Relaxed structures from a DFT study of a Si vacancy near the interface of Si3N4 on Si(111)

They can include metastable forms and reference structures, such as a clean host or a free molecule. Learned potentials proposed many of the starting structures, and made any amorphous part.

A periodic cell (H25N83Si171, charge -2), relaxed in r2SCAN:
279
Lattice="11.5491 0 0 0 13.3358 0 -0.9832 0.6514 26.3475" pbc="T T T"
Si 1.607 3.397 0.494
Si 7.422 6.518 0.454
Si 11.139 6.688 0.471
Si 3.611 6.928 0.569
Si 11.223 0.316 0.737
Si 5.271 3.606 0.714
Si 1.784 10.185 0.677
Si 5.685 10.211 0.722
Si 3.493 0.195 0.78
Si 9.319 10.24 0.94
Si 9.342 3.39 0.998
Si 7.491 0.191 1.15
Si 1.637 5.699 1.179
Si 11.315 8.999 1.301
Si 7.47 8.857 1.402
Si 5.438 5.77 1.535
Si 3.684 9.101 1.47
Si 1.574 12.404 1.505
Si 3.477 2.392 1.584
Si 7.257 2.483 1.616
Si 9.316 5.672 1.594
Si 5.466 12.411 1.556
Si 11.32 2.418 1.728
Si 9.431 12.427 1.817
Si 1.662 5.704 3.663
Si 11.317 9.027 3.749
Si 7.441 8.997 3.807
Si 3.632 9.067 3.832
Si 3.546 2.405 3.932
Si 9.348 5.722 3.94
Si 5.5 5.756 3.898
Si 1.622 12.412 3.881
Si 5.482 12.427 3.901
Si 7.374 2.436 3.958
Si 11.292 2.397 4.041
Si 9.413 12.412 4.099
Si 3.547 4.639 4.646
Si 1.687 7.913 4.552
Si 9.387 7.96 4.639
Si 3.566 11.287 4.626
Si 7.413 11.259 4.625
Si 5.473 1.302 4.736
Si 7.407 4.644 4.728
Si 11.318 4.646 4.673
Si 5.518 7.963 4.691
Si 11.321 11.23 4.705
Si 1.657 1.273 4.768
Si 9.315 1.325 4.78
Si 3.59 4.595 7.033
Si 11.272 4.603 7.042
Si 1.686 7.917 6.954
Si 5.509 7.965 7.046
Si 9.366 7.956 7.008
Si -0.251 11.297 7.045
Si 3.581 11.296 6.973
Si 7.402 11.325 7
Si 1.66 1.285 7.117
Si 5.511 1.311 7.086
Si 9.296 1.32 7.133
Si 7.424 4.612 7.068
Si 1.675 10.162 7.724
Si 9.334 10.196 7.729
Si -0.245 6.829 7.77
Si 3.597 6.805 7.814
Si 7.426 6.838 7.804
Si 5.492 10.2 7.805
Si 3.602 13.492 7.82
Si 11.25 0.207 7.866
Si 1.646 3.524 7.885
Si 5.513 3.528 7.918
Si 9.34 3.532 7.93
Si 7.382 13.512 7.956
Si 1.672 10.224 10.05
Si -0.237 6.826 10.123
Si 9.347 10.236 10.058
Si -0.329 0.261 10.246
Si 3.637 6.762 10.19
Si 7.419 6.838 10.157
Si 5.472 10.203 10.171
Si 3.62 13.498 10.158
Si 7.343 0.432 10.342
Si 5.873 3.349 10.267
Si 9.038 3.419 10.286
Si 1.638 3.456 10.276
Si -0.259 9.093 10.687
Si 3.723 2.421 10.773
Si 9.356 5.688 10.803
Si 3.532 9.018 10.804
Si 7.438 9.083 10.807
Si 9.248 12.446 10.858
Si 1.649 12.453 10.858
Si 11.121 2.536 11.05
Si 5.566 5.629 11.036
Si 1.679 5.718 10.98
Si 5.505 12.393 11.056
Si -0.263 9.105 12.977
Si 3.618 2.336 13.085
Si 9.419 5.851 13.129
Si 3.447 9.041 13.116
Si 7.4 9.087 13.127
Si 9.334 12.358 13.19
Si 1.649 12.472 13.198
Si 1.767 5.783 13.376
Si -0.366 2.575 13.495
Si 5.526 5.776 13.498
Si 5.363 12.253 13.497
Si 9.379 8.084 13.857
Si -0.219 11.273 13.879
Si 1.629 1.398 13.984
Si 5.423 8.123 13.965
Si 7.425 11.237 14.025
H 7.427 3.37 14.085
Si 3.634 4.445 14.083
Si 1.523 8.041 14.056
Si 3.358 11.108 14.143
Si -0.253 5.015 14.205
Si 9.554 1.023 14.398
Si 5.188 1.072 14.409
Si 7.63 5.057 14.415
Si 7.359 1.958 14.863
H 7.595 11.02 15.502
N 9.688 8.231 15.588
N 5.389 8.712 15.601
N 0.16 11.182 15.628
N 1.862 1.501 15.719
N 3.521 3.844 15.694
N -0.532 5.873 15.841
N 1.054 8.409 15.803
N 3.005 10.452 15.812
N 9.955 13.535 15.912
H 9.384 9.126 15.964
N 4.644 1.114 16.147
N 8.082 4.93 16.084
H 6.175 8.404 16.169
H 1.503 0.748 16.308
Si 3.271 2.219 16.329
Si -0.416 7.618 16.303
Si 1.348 10.082 16.313
H -0.405 3.093 16.519
N 7.066 2.311 16.556
Si 4.315 9.585 16.607
Si 9.741 5.029 16.661
Si -0.523 12.346 16.682
N 10.219 3.377 16.822
Si 7.076 3.948 17.221
N 7.089 13.042 17.241
Si 8.835 13.303 17.208
Si 5.938 1.178 17.314
Si 3.998 4.375 17.269
N 5.604 4.595 17.521
H 3.237 7.648 17.491
H 8.206 7.797 17.541
H 3.54 12.471 17.598
H 1.984 5.453 17.659
N 5.245 10.58 17.659
N 9.723 11.87 17.7
N 0.696 13.028 17.741
N 3.678 8.517 17.783
N 3.213 2.871 17.906
N 2.926 5.531 18.026
N 1.015 10.387 18.027
Si 6.635 11.52 18.007
N 10.85 8.149 18.053
H 0.386 0.561 18.167
N 9.618 5.777 18.212
Si 9.635 2.707 18.268
N 9.377 1.037 18.424
Si 9.301 7.409 18.421
N 7.862 10.362 18.529
N 3.248 12.159 18.52
N 8.131 3.567 18.601
Si 1.588 11.916 18.718
H 10.225 5.389 18.925
N 5.163 1.466 19
Si 0.102 9.33 19.042
H 0.161 3.493 19.123
Si 4.488 11.16 19.165
Si 9.261 11.193 19.16
Si 4.449 8.377 19.29
Si 3.765 2.556 19.449
N -0.609 2.903 19.41
N 6.141 8.11 19.362
H 7.335 1.047 19.534
N 5.914 12.088 19.454
Si 3.077 5.575 19.734
Si 7.351 9.254 19.673
Si 8.695 0.658 19.941
H 1.669 1.672 19.922
N 8.488 7.776 20.001
N 10.359 10.139 20.023
Si 7.781 4.169 20.142
N 3.716 7.121 20.137
Si 5.606 13.602 20.149
N 4.06 4.161 20.268
N 6.605 5.414 20.27
N 4.155 9.816 20.256
N 8.612 12.322 20.32
N 1.198 8.997 20.361
N 1.521 11.959 20.45
N 2.454 1.965 20.497
N 1.525 6.107 20.526
Si 6.838 7.01 20.466
Si 2.214 7.682 20.829
H 9.085 7.885 20.829
N 9.27 4.515 20.918
Si 10.376 3.161 20.99
N 9.173 1.815 21.141
N 6.773 3.237 21.219
Si 5.506 4.414 21.215
N 7.211 9.934 21.212
N 4.39 12.958 21.246
Si 1.377 10.484 21.382
N 6.581 0.658 21.561
Si 2.791 12.505 21.616
Si 7.756 11.544 21.719
N 0.334 3.912 21.771
Si 10.229 10.095 21.797
Si 0.665 5.571 21.897
Si 7.616 1.966 21.968
Si 3.789 9.642 22.028
N 6.536 7.353 22.136
Si 2.084 1.946 22.209
N 2.765 10.929 22.337
N 2.751 8.25 22.372
Si 9.421 5.034 22.511
N 10.707 6.204 22.511
Si 6.617 8.972 22.548
N 0.166 10.436 22.528
N 9.134 11.165 22.606
Si 5.501 13.14 22.56
N 9.617 8.695 22.758
N 2.439 13.663 22.77
N 5.185 4.991 22.858
N 6.541 11.892 23.002
H 2.61 5.477 23.094
N 5.094 9.549 23.064
N 0.606 1.914 23.182
N 3.341 2.688 23.238
N 8.055 5.505 23.315
N 1.692 5.884 23.274
N 9.952 3.61 23.388
Si 6.458 6.111 23.389
Si 0.101 3.518 23.48
N 7.821 1.903 23.661
Si 10.49 7.47 23.652
Si 1.989 7.542 23.773
Si 8.918 9.921 23.8
Si 3.306 1.071 24.032
Si 4.394 3.853 23.998
N 4.973 13.91 24
N 0.438 8.203 24.121
N 7.299 9.534 24.079
Si 5.954 10.657 24.074
Si 0.21 9.942 24.19
Si 6.366 1.528 24.557
Si 9.13 2.672 24.586
Si 0.59 1.71 24.899
N 5.612 2.989 24.854
N 10.188 10.156 24.905
Si 8.353 5.705 25.005
H 3.925 7.954 24.97
H 2.058 11.162 24.999
N 6.727 6.451 25.143
N 9.683 6.877 25.121
N 0.634 3.491 25.152
H 6.283 3.662 25.221
N 2.972 7.664 25.168
H 4.965 12.26 25.226
N 10.353 1.47 25.345
H 3.33 5.538 25.32
N 1.144 10.828 25.281
N 2.169 0.997 25.381
N 3.869 4.683 25.387
H 10.145 11.063 25.353
N 5.06 11.254 25.374
N 8.543 4.037 25.589
H 7.686 13.337 25.608
H 8.157 11.273 25.843
N 7.073 0.766 25.859

A periodic cell (H25N83Si171, charge +1, net moment 1 μB), relaxed in r2SCAN:
279
Lattice="11.5491 0 0 0 13.3358 0 -0.9832 0.6514 26.3475" pbc="T T T"
Si 7.429 6.513 0.447
Si 1.609 3.399 0.478
Si 11.142 6.691 0.462
Si 3.618 6.933 0.557
Si 11.221 0.318 0.724
Si 5.274 3.607 0.696
Si 1.789 10.188 0.663
Si 5.685 10.214 0.709
Si 3.487 0.194 0.768
Si 9.32 10.244 0.922
Si 9.344 3.393 0.99
Si 7.489 0.189 1.14
Si 1.646 5.699 1.161
Si 11.316 9.007 1.259
Si 7.473 8.861 1.382
Si 5.442 5.77 1.517
Si 3.686 9.104 1.454
Si 1.569 12.403 1.489
Si 5.461 12.412 1.532
Si 3.477 2.394 1.556
Si 7.257 2.485 1.591
Si 9.323 5.674 1.587
Si 11.324 2.42 1.708
Si 9.431 12.427 1.797
Si 1.675 5.709 3.642
Si 11.322 9.029 3.719
Si 7.444 8.996 3.786
Si 3.633 9.066 3.812
Si 3.538 2.404 3.895
Si 7.376 2.434 3.927
Si 9.352 5.735 3.923
Si 5.507 5.762 3.877
Si 1.62 12.41 3.86
Si 5.474 12.417 3.867
Si 11.295 2.4 4.016
Si 9.418 12.403 4.077
Si 1.691 7.915 4.53
Si 3.561 4.631 4.619
Si 11.326 4.654 4.627
Si 9.393 7.972 4.622
Si 3.562 11.285 4.602
Si 7.41 11.264 4.59
Si 1.655 1.273 4.738
Si 5.465 1.297 4.665
Si 9.318 1.319 4.735
Si 7.414 4.643 4.691
Si 5.52 7.967 4.672
Si 11.323 11.224 4.686
Si 1.694 7.92 6.928
Si 3.576 11.29 6.945
Si 5.482 1.293 6.999
Si -0.239 4.641 6.987
Si 3.58 4.604 7.008
Si 7.434 4.634 7.028
Si 5.509 7.966 7.026
Si 9.369 7.97 6.99
Si -0.247 11.288 7.025
Si 7.393 11.296 6.964
Si 1.655 1.284 7.083
Si 9.314 1.299 7.081
Si 1.679 10.155 7.712
Si 9.332 10.212 7.723
Si -0.29 0.196 7.838
Si 5.531 3.5 7.822
Si 9.37 3.532 7.798
Si 3.605 6.805 7.801
Si -0.241 6.852 7.756
Si 7.431 6.853 7.784
Si 5.482 10.201 7.791
Si 3.588 13.485 7.789
Si 7.364 13.52 7.846
Si 1.649 3.522 7.851
Si 1.686 10.17 10.034
Si 9.283 10.3 10.048
Si 9.41 3.564 10.132
Si 7.415 6.844 10.133
Si -0.231 6.89 10.103
Si 3.555 13.467 10.124
Si 7.218 0.378 10.211
Si 5.696 3.296 10.173
Si 1.642 3.538 10.233
Si 3.672 6.713 10.169
Si 5.476 10.211 10.152
Si -0.313 13.565 10.211
Si -0.294 9.162 10.71
Si 3.648 2.355 10.829
Si 3.57 8.985 10.824
Si 7.425 9.092 10.832
Si 9.369 5.778 10.85
Si 1.638 12.389 10.877
Si 9.226 12.549 10.895
Si 1.682 5.775 11.011
Si -0.311 2.451 11.115
Si 5.639 5.576 11.084
Si 5.42 12.405 11.095
Si -0.271 9.118 12.996
Si 3.61 2.336 13.134
Si 3.447 9.037 13.132
Si 7.394 9.092 13.148
Si 9.416 5.856 13.175
Si 9.321 12.391 13.222
Si 1.644 12.465 13.213
Si 1.771 5.803 13.401
Si 5.536 5.764 13.54
Si 5.35 12.262 13.532
Si -0.355 2.588 13.556
Si 9.376 8.098 13.878
Si -0.227 11.281 13.9
Si 1.627 1.383 14.023
Si 5.419 8.128 13.987
Si 7.417 11.246 14.031
H 7.419 3.379 14.096
Si 3.625 4.451 14.106
Si 1.517 8.057 14.078
Si -0.245 5.036 14.237
Si 3.348 11.104 14.162
Si 9.553 1.042 14.439
Si 5.189 1.078 14.443
Si 7.632 5.044 14.457
Si 7.357 1.972 14.9
H 7.592 11.034 15.502
N 9.687 8.235 15.596
N 5.388 8.704 15.616
N 0.16 11.199 15.632
N 1.867 1.483 15.743
N 3.509 3.842 15.702
N 1.045 8.421 15.803
N 3.003 10.449 15.811
N -0.532 5.874 15.852
N 9.951 13.538 15.925
H 9.351 9.106 15.999
N 8.096 4.927 16.105
N 4.646 1.123 16.159
H 6.161 8.381 16.195
Si -0.418 7.628 16.329
Si 1.343 10.093 16.33
H 1.491 0.752 16.353
Si 3.269 2.219 16.356
N 7.062 2.314 16.575
H -0.366 3.117 16.594
Si 4.313 9.584 16.628
Si 9.753 5.024 16.696
Si -0.524 12.351 16.707
N 10.226 3.368 16.824
Si 7.075 3.954 17.246
N 7.083 13.043 17.24
Si 8.829 13.301 17.227
Si 5.936 1.177 17.344
Si 3.991 4.385 17.283
N 5.602 4.61 17.499
H 3.235 7.644 17.506
H 8.219 7.785 17.547
H 3.54 12.471 17.599
H 1.976 5.447 17.675
N 5.241 10.586 17.662
N 9.717 11.868 17.704
N 3.67 8.519 17.792
N 0.693 13.044 17.753
N 3.213 2.879 17.918
N 2.922 5.54 18.03
N 1.006 10.399 18.029
Si 6.632 11.519 18.02
N 10.851 8.154 18.056
H 0.36 0.559 18.2
N 9.636 5.777 18.234
Si 9.636 2.704 18.283
N 9.375 1.036 18.434
Si 9.305 7.407 18.445
N 7.859 10.361 18.53
N 3.245 12.162 18.52
N 8.133 3.571 18.61
Si 1.588 11.926 18.731
N 5.16 1.469 19.006
H 10.179 5.363 18.984
H 0.163 3.497 19.137
Si 0.102 9.336 19.053
Si 4.483 11.166 19.177
Si 9.257 11.19 19.17
Si 4.447 8.381 19.301
N -0.608 2.902 19.416
N 6.14 8.112 19.361
H 7.335 1.046 19.537
Si 3.759 2.562 19.466
N 5.911 12.095 19.457
Si 3.073 5.581 19.743
Si 7.348 9.256 19.68
H 1.672 1.652 19.925
Si 8.693 0.657 19.955
N 8.487 7.777 20.011
N 10.356 10.138 20.026
N 3.717 7.123 20.144
Si 7.78 4.172 20.155
Si 5.604 13.605 20.159
N 4.059 4.165 20.269
N 6.602 5.414 20.267
N 4.154 9.821 20.261
N 8.609 12.32 20.325
N 1.201 9.003 20.361
N 2.45 1.969 20.499
N 1.524 6.112 20.527
Si 6.832 7.011 20.468
N 1.518 11.963 20.456
Si 2.213 7.686 20.833
H 9.078 7.887 20.844
N 9.274 4.518 20.917
Si 10.377 3.16 20.999
N 9.171 1.819 21.146
N 6.77 3.24 21.223
Si 5.504 4.417 21.218
N 7.211 9.936 21.218
N 4.387 12.959 21.25
Si 1.378 10.487 21.388
N 6.58 0.661 21.566
Si 2.788 12.508 21.623
Si 7.756 11.544 21.728
N 0.336 3.915 21.77
Si 10.227 10.096 21.803
Si 0.665 5.574 21.898
Si 7.613 1.97 21.972
Si 3.787 9.646 22.036
N 6.531 7.354 22.137
Si 2.078 1.95 22.209
N 2.764 10.934 22.344
N 2.745 8.256 22.375
Si 9.422 5.041 22.508
N 10.708 6.208 22.511
N 0.165 10.434 22.531
Si 6.616 8.972 22.552
N 9.135 11.166 22.614
Si 5.499 13.14 22.566
N 9.616 8.695 22.765
N 2.434 13.669 22.771
N 5.184 4.993 22.86
N 6.542 11.894 23.008
H 2.61 5.481 23.095
N 5.093 9.548 23.069
N 0.598 1.917 23.178
N 3.335 2.692 23.241
N 8.053 5.51 23.311
N 1.691 5.885 23.277
N 9.951 3.614 23.385
Si 6.455 6.114 23.386
Si 0.101 3.524 23.476
N 7.816 1.911 23.664
Si 10.492 7.472 23.651
Si 1.986 7.544 23.773
Si 8.917 9.92 23.806
Si 3.305 1.075 24.029
Si 4.39 3.856 23.994
N 4.97 13.911 24.006
N 0.436 8.204 24.135
N 7.298 9.533 24.087
Si 5.954 10.656 24.074
Si 0.21 9.943 24.189
Si 6.361 1.534 24.556
Si 9.127 2.677 24.579
Si 0.586 1.71 24.89
N 5.607 2.994 24.862
N 10.189 10.169 24.916
Si 8.356 5.707 24.994
H 3.923 7.975 24.959
H 2.055 11.181 24.982
N 0.632 3.492 25.148
N 6.731 6.454 25.146
N 9.684 6.877 25.124
H 6.289 3.672 25.2
N 2.977 7.666 25.165
H 4.951 12.261 25.214
N 10.351 1.472 25.343
H 3.339 5.556 25.312
N 1.151 10.833 25.275
H 10.15 11.103 25.307
N 2.162 0.997 25.378
N 3.866 4.694 25.382
N 5.058 11.257 25.372
N 8.546 4.044 25.587
H 7.671 13.329 25.594
H 8.147 11.286 25.832
N 7.074 0.768 25.857

A periodic cell (H25N83Si171, charge -1, net moment 1 μB), relaxed in r2SCAN:
279
Lattice="11.5491 0 0 0 13.3358 0 -0.9832 0.6514 26.3475" pbc="T T T"
Si 1.607 3.397 0.489
Si 7.425 6.516 0.453
Si 11.141 6.689 0.47
Si 3.614 6.929 0.565
Si 11.222 0.317 0.733
Si 5.272 3.606 0.708
Si 1.785 10.186 0.672
Si 5.684 10.212 0.716
Si 3.49 0.194 0.775
Si 9.32 10.242 0.934
Si 9.343 3.39 0.995
Si 7.49 0.189 1.146
Si 1.643 5.697 1.177
Si 11.315 9.002 1.289
Si 7.471 8.859 1.393
Si 5.44 5.769 1.529
Si 3.684 9.102 1.464
Si 1.571 12.403 1.5
Si 5.464 12.411 1.546
Si 3.476 2.392 1.574
Si 7.257 2.483 1.607
Si 9.32 5.672 1.593
Si 11.321 2.418 1.722
Si 9.43 12.427 1.812
Si 1.669 5.702 3.663
Si 11.319 9.027 3.741
Si 7.443 8.994 3.799
Si 3.633 9.065 3.825
Si 3.541 2.401 3.919
Si 7.375 2.433 3.947
Si 9.351 5.726 3.935
Si 5.505 5.756 3.892
Si 1.62 12.41 3.875
Si 5.478 12.42 3.887
Si 11.291 2.398 4.034
Si 9.413 12.409 4.094
Si 1.69 7.913 4.547
Si 3.557 4.631 4.644
Si 9.389 7.963 4.636
Si 3.563 11.285 4.618
Si 7.41 11.258 4.611
Si 5.468 1.297 4.706
Si 7.412 4.642 4.716
Si 11.321 4.649 4.661
Si 5.519 7.962 4.685
Si 11.319 11.227 4.701
Si 1.653 1.272 4.76
Si 9.314 1.323 4.771
Si 1.691 7.917 6.947
Si 5.499 1.296 7.049
Si 3.592 4.591 7.035
Si 11.282 4.616 7.026
Si 5.51 7.962 7.04
Si 9.368 7.96 7.005
Si -0.253 11.293 7.041
Si 3.577 11.293 6.964
Si 7.396 11.309 6.984
Si 1.652 1.284 7.108
Si 9.296 1.321 7.123
Si 7.441 4.616 7.054
Si 1.674 10.159 7.721
Si 9.329 10.201 7.729
Si -0.241 6.838 7.765
Si 3.602 6.802 7.811
Si 7.429 6.84 7.799
Si 5.485 10.196 7.799
Si 3.591 13.489 7.809
Si 11.244 0.204 7.857
Si 1.645 3.524 7.874
Si 5.536 3.506 7.882
Si 9.357 3.538 7.912
Si 7.369 13.506 7.913
Si 1.677 10.205 10.046
Si -0.229 6.866 10.115
Si 9.311 10.274 10.058
Si 3.582 13.484 10.147
Si -0.342 0.261 10.234
Si 5.825 3.299 10.237
Si 3.66 6.73 10.184
Si 7.432 6.837 10.152
Si 5.464 10.194 10.165
Si 7.244 0.421 10.289
Si 1.626 3.492 10.261
Si 9.084 3.464 10.264
Si -0.279 9.132 10.694
Si 3.69 2.394 10.792
Si 9.382 5.718 10.808
Si 3.542 8.993 10.81
Si 7.428 9.084 10.815
Si 1.629 12.434 10.863
Si 9.21 12.505 10.866
Si 1.681 5.745 10.99
Si 11.128 2.524 11.058
Si 5.612 5.593 11.053
Si 5.452 12.379 11.068
Si -0.269 9.113 12.982
Si 3.61 2.337 13.102
Si 9.42 5.857 13.137
Si 3.445 9.039 13.12
Si 7.395 9.089 13.134
Si 9.321 12.375 13.198
Si 1.642 12.472 13.202
Si 1.767 5.792 13.383
Si -0.367 2.583 13.508
Si 5.533 5.769 13.513
Si 5.351 12.255 13.508
Si 9.376 8.089 13.863
Si -0.227 11.279 13.885
Si 1.622 1.396 13.997
Si 5.42 8.124 13.972
Si 7.417 11.241 14.026
H 7.419 3.375 14.089
Si 3.629 4.448 14.09
Si 1.518 8.048 14.062
Si 3.349 11.107 14.149
Si -0.253 5.024 14.214
Si 9.551 1.034 14.411
Si 5.184 1.075 14.419
Si 7.635 5.054 14.427
Si 7.353 1.967 14.875
H 7.588 11.024 15.501
N 9.685 8.232 15.591
N 5.385 8.71 15.605
N 0.155 11.191 15.628
N 1.859 1.499 15.727
N 3.517 3.845 15.697
N -0.533 5.874 15.844
N 1.047 8.415 15.801
N 3 10.453 15.811
N 9.95 13.54 15.916
H 9.371 9.12 15.975
N 8.088 4.929 16.09
N 4.641 1.118 16.15
H 6.166 8.398 16.178
H 1.495 0.754 16.323
Si 3.267 2.221 16.337
Si -0.419 7.622 16.31
Si 1.341 10.088 16.317
H -0.394 3.1 16.541
N 7.061 2.313 16.562
Si 4.311 9.586 16.613
Si 9.745 5.028 16.672
Si -0.527 12.351 16.69
N 10.221 3.374 16.823
Si 7.075 3.952 17.228
N 7.084 13.044 17.24
Si 8.83 13.304 17.214
Si 5.933 1.179 17.323
Si 3.995 4.38 17.273
N 5.603 4.602 17.513
H 3.235 7.648 17.496
H 8.207 7.791 17.543
H 3.538 12.471 17.597
H 1.981 5.453 17.663
N 5.241 10.583 17.659
N 9.718 11.871 17.7
N 0.692 13.035 17.744
N 3.673 8.52 17.786
N 3.211 2.876 17.91
N 2.925 5.536 18.027
N 1.009 10.392 18.026
Si 6.632 11.521 18.01
N 10.848 8.151 18.054
H 0.376 0.562 18.179
N 9.624 5.777 18.219
Si 9.634 2.707 18.273
N 9.374 1.038 18.427
Si 9.301 7.408 18.428
N 7.859 10.363 18.528
N 3.244 12.161 18.519
N 8.13 3.57 18.603
Si 1.585 11.921 18.721
H 10.218 5.385 18.94
N 5.159 1.468 19.001
Si 0.1 9.333 19.045
H 0.16 3.495 19.128
Si 4.484 11.163 19.168
Si 9.257 11.193 19.162
Si 4.447 8.38 19.293
N -0.61 2.903 19.412
N 6.139 8.112 19.362
H 7.333 1.048 19.535
Si 3.761 2.559 19.454
N 5.91 12.091 19.454
Si 3.075 5.578 19.737
Si 7.348 9.255 19.674
Si 8.692 0.659 19.945
H 1.667 1.669 19.922
N 8.486 7.777 20.004
N 10.356 10.139 20.023
Si 7.78 4.171 20.146
N 3.715 7.123 20.139
Si 5.604 13.604 20.152
N 4.059 4.163 20.268
N 6.603 5.415 20.268
N 4.153 9.819 20.257
N 8.609 12.322 20.321
N 1.197 9 20.36
N 2.45 1.967 20.497
N 1.523 6.11 20.525
Si 6.835 7.012 20.466
N 1.518 11.961 20.451
Si 2.212 7.685 20.83
H 9.082 7.886 20.833
N 9.27 4.517 20.917
Si 10.375 3.161 20.993
N 9.171 1.817 21.142
N 6.771 3.24 21.22
Si 5.504 4.416 21.216
N 7.21 9.935 21.213
N 4.387 12.96 21.246
Si 1.376 10.486 21.383
N 6.579 0.661 21.562
Si 2.788 12.508 21.617
Si 7.754 11.544 21.721
N 0.333 3.913 21.771
Si 10.227 10.096 21.799
Si 0.664 5.573 21.897
Si 7.613 1.968 21.969
Si 3.786 9.644 22.03
N 6.534 7.354 22.137
Si 2.081 1.948 22.209
N 2.763 10.932 22.338
N 2.747 8.253 22.372
Si 9.421 5.037 22.51
N 10.706 6.206 22.511
Si 6.615 8.973 22.548
N 0.164 10.435 22.528
N 9.133 11.166 22.608
Si 5.499 13.141 22.561
N 9.616 8.695 22.761
N 2.436 13.666 22.77
N 5.184 4.992 22.859
N 6.54 11.893 23.002
H 2.609 5.478 23.093
N 5.093 9.549 23.064
N 0.603 1.916 23.181
N 3.338 2.691 23.239
N 8.055 5.508 23.314
N 1.692 5.885 23.274
N 9.95 3.612 23.387
Si 6.457 6.113 23.388
Si 0.1 3.521 23.479
N 7.819 1.906 23.661
Si 10.49 7.471 23.652
Si 1.987 7.543 23.773
Si 8.917 9.921 23.802
Si 3.305 1.073 24.031
Si 4.392 3.855 23.997
N 4.971 13.91 24.002
N 0.436 8.204 24.125
N 7.297 9.535 24.081
Si 5.953 10.657 24.073
Si 0.209 9.943 24.189
Si 6.364 1.53 24.556
Si 9.128 2.674 24.583
Si 0.588 1.71 24.896
N 5.61 2.991 24.856
N 10.187 10.161 24.908
Si 8.354 5.706 25.002
H 3.923 7.961 24.966
H 2.055 11.169 24.992
N 6.729 6.454 25.145
N 9.684 6.877 25.124
N 0.632 3.492 25.15
H 6.285 3.665 25.213
N 2.973 7.663 25.166
H 4.958 12.26 25.221
N 10.351 1.471 25.344
H 3.334 5.545 25.318
N 1.146 10.83 25.278
H 10.146 11.077 25.337
N 2.165 0.997 25.379
N 3.868 4.687 25.386
N 5.058 11.255 25.372
N 8.544 4.04 25.588
H 7.681 13.335 25.603
H 8.154 11.28 25.84
N 7.073 0.767 25.857
